DFT results

MgPd3Au3 (P63/m), Cu atom occupying a Pd lattice site (CuPd), substitution level 1/12
functional: GGA-PBEsol
electronic density of states near the Fermi level (within about 0.4 eV): 0.346 states/eV per atom

ordered Sn0.5Ge0.5 (Cm), neutral Ge-on-Sn antisite (GeSn) (next to 3 Ge and 1 Sn), Ge-rich environment, 36 atoms per supercell
functional: BEEF-vdW
remark: doubtful: it includes the strain energy of another functional's geometry
defect formation energy: 0.0 eV

HfSSe (P21/m), nanosheet, 1L nanosheet
functional: rev-vdW-DF2
spectral absorptance of the suspended film at a wavelength of 589 nm: 14.67 %
spectral absorptance of the suspended film at a wavelength of 193 nm: 14.55 %

YCu4Zn2 (100) (I4/mmm), film thickness 12.7 Å
functional: HISS
electronic density of states near the Fermi level (within about 0.2 eV): 0.284 states/eV per atom

HgZn2S3 (110) (P21), film thickness 3.8 Å
functional: r2SCAN+D3(BJ)
γ_surf: 0.4 J m-2

CoTi2S4 (010) (C2/m), film thickness 6.6 Å
functional: HSE
calculated energy gap: 0.0 eV

In3Ga2AlAs6 (Pm), Ge substituting for As (site 4 of 6), 1 in 24
functional: LDA
calculated gap between the highest occupied and lowest unoccupied levels: 0.000 eV

PtNiZn3 (C2/c), (110) surface, 8.2 Å film
functional: HSE
remark: doubtful: it includes the strain energy of another functional's geometry
γ_surf: 1.4 J m-2

ordered Mg0.8Zn0.2Se (R3m)
functional: N12-SX
calculated energy gap: 3.1 eV

cadmium silicon phosphide (I-42d), Fe atom occupying a Cd lattice site (FeCd), substitution level 1/10
functional: HISS
calculated largest Eg near the Fermi energy: 2.147 eV
calculated gap between the highest occupied and lowest unoccupied levels: 2.147 eV
total magnetic moment per cell: 4 μ_B
max. atomic spin moment ms: 3.568 μ_B
expt.: undoped CdSiP2 (I-42d): band gap = 2.2 eV

Pd9ZnBi2 (P4/mmm)
functional: GGA-PBEsol
electronic density of states near the Fermi level (within about 0.4 eV): 0.485 states/eV per atom
polycrystalline shear modulus in the Voigt-Reuss-Hill approximation: 52.19 GPa
Hill Young's modulus EH: 141.6 GPa
c11: 214.7 GPa
c12: 140.5 GPa
c13: 140.4 GPa

Nb5Se4 (I4/m), W atom occupying a Nb lattice site (WNb) (12-fold site), substitution level 1/15
functional: PET-MAD-S 1.6 (machine-learned potential)
substitution energy: 1.3 eV

FeB2O4 (C2/c), neutral O vacancy defect (VO) (3-fold site), relative to the pure elements, supercell of 28 atoms
functional: GGA-PBEsol
remark: not the ground state
defect formation energy: 6.4 eV

ordered MgGa0.5In1.5O4 (R3m)
functional: BEEF-vdW
remark: doubtful: it includes the strain energy of another functional's geometry
formation enthalpy: -2.0 eV per atom

RbAg2Cl3 (Immm)
functional: SCAN+rVV10
electron effective mass m*: 0.37 m₀

ordered Cd0.6Zn0.4Se0.2Te0.8 (010) (Imm2), film thickness 6.6 Å
functional: MACE-MPA-0 (machine-learned potential)
γ_surf: 0.2 J m-2